Compound & Symmetry & Functional & Result \\
\hline
Cs2MnGaS4 & Fddd & r2SCAN+rVV10 & density-of-states mass of conduction electrons 2.1 m_e; conduction band effective density of states N$_c$ at room temperature 7.5e+19 per cm³; E(next same-spin CB) − E(lowest CB) 0.29 eV; m$_h$* 4.3 m_e; hole DOS effective mass 5.4 m_e; VB effective density of states at room temperature 3.2e+20 per cm³ \\
trigonal Rb$_3$NaBe$_2$F$_8$ & #164 & r2SCAN & ∂E$_g$/∂p 163 meV/GPa; calculated volume deformation potential of the band gap a$_V$ -6.08 eV; calculated direct-gap volume deformation potential a$_V$ -6.05 eV; B 37.2 GPa \\
monoclinic SrLaTcN$_4$ & #11 & r2SCAN & electron effective mass 1.40 m_e \\
rhombohedral NiAl$_2$GeO$_6$ & #146 & r2SCAN+U & convex hull distance ΔE$_{hull}$ 38 meV atom⁻¹; D$_{calc}$ 5.18 g cm⁻³ \\
monoclinic Ti$_8$Sn$_2$Sb & #12 & r2SCAN & largest spin magnetic moment in an atom-centered sphere 1.04 μB \\
orthorhombic C$_7$H$_7$BrSe & #33 & r2SCAN+rVV10 shifted to the HSE06 gap & long-wavelength refractive index 1.87; ε$_{inf}$ 3.50; real refractive index (589 nm) 1.93; static electronic birefringence 0.392; birefringence at 589 nm 0.452; Abbe coefficient 19 \\
rhombohedral Cs$_2$(AsF$_6$)Cl & #166 & r2SCAN with spin–orbit coupling & valence-band spin-splitting energy 0.00 meV; linear spin-splitting coefficient for holes 0.00 eV Å; conduction-electron spin splitting 0.00 meV; spin-splitting parameter α of the conduction band 0.00 eV Å \\
monoclinic GaCr$_5$Se$_8$ & #12 & r2SCAN & selenium 4p band centre (filled states only, valence band top at zero) -3.11 eV \\
tetragonal Ta$_2$MoPt & #123 & r2SCAN & R at λ = 450 nm 59 %; R at λ = 550 nm 64 %; R at λ = 633 nm 64 %; R at λ = 650 nm 62 % \\
rhombohedral LaIr$_{12}$B$_6$ & #166 & r2SCAN & average partial charge on lanthanum by Bader partitioning 1.80 e; average partial charge on iridium by Bader partitioning -0.24 e; average partial charge on boron by Bader partitioning 0.18 e \\
tetragonal Fe$_6$Ga$_2$C & #123 & r2SCAN & color coordinate L* 76; color coordinate a* 2; b* 3; C* value in CIELAB color space 4 \\
monoclinic AuInS & #14 & r2SCAN & first-neighbor distance r(Au–S) 2.48 Å; first-neighbor distance r(In–S) 2.56 Å \\
orthorhombic InSbO$_4$ & #65 & r2SCAN & V$_{zz}$(In) 7.53 ×10²¹ V/m²; asymmetry parameter η of the In EFG tensor 0.32; In quadrupolar coupling constant C$_Q$ (absolute value) 141 MHz; highest-frequency In NQR line 23.2 MHz; V$_{zz}$(Sb) 12.9 ×10²¹ V/m²; asymmetry parameter η of the Sb EFG tensor 0.93 \\
tetragonal Rb$_3$BeF$_5$ & #140 & r2SCAN & E(VB) − E(VB−1) 0.00 eV \\
monoclinic LiGeF$_5$ & #15 & r2SCAN & average volume of lithium atoms by Bader partitioning 3.2 Å3; average volume of germanium atoms by Bader partitioning 5.5 Å3; average volume of fluorine atoms by Bader partitioning 15.4 Å3 \\
orthorhombic K$_2$NaLiI$_4$ & #74 & r2SCAN+rVV10 & V$_{zz}$(Na) -0.21 ×10²¹ V/m²; asymmetry parameter η of the Na EFG tensor 0.24; Na quadrupolar coupling constant C$_Q$ (absolute value) 0.518 MHz; highest-frequency Na NQR line 0.261 MHz; V$_{zz}$(Li) -0.016 ×10²¹ V/m²; asymmetry parameter η of the Li EFG tensor 0.48 \\